Within r2SCAN ΔSCF on r2SCAN+rVV10 geometries, a surface In atom (bonded to 3 P, and to As of the adsorbate; 0.5 Å below the adsorbate-free surface's top heavy atom) beside intact adsorbed AsH3 on pristine InP (110) facet (coverage 0.68 per nm²) (remark: its lab check passed, but had no case like this) is found to have an In 3d5/2 chemical shift referenced to the substrate's own In 3d5/2 line of 0.15 eV, an initial-state In 3d5/2 chemical shift referenced to the substrate signal of -0.02 eV and an In 3d5/2 core-level shift from the substrate line (final-state part only) of 0.17 eV.
Within RPBE, Cl diffusion along the Σ5 (001) twist GB in fcc Rh (remark: the same calculation in r2SCAN missed its lab check) is found to have an energy barrier for migration along [310] of the pair formed by Cl on a Rh site and a Rh vacancy of 1.45 eV and an energy barrier for migration along [-130] of the pair formed by Cl on a Rh site and a Rh vacancy of 1.46 eV.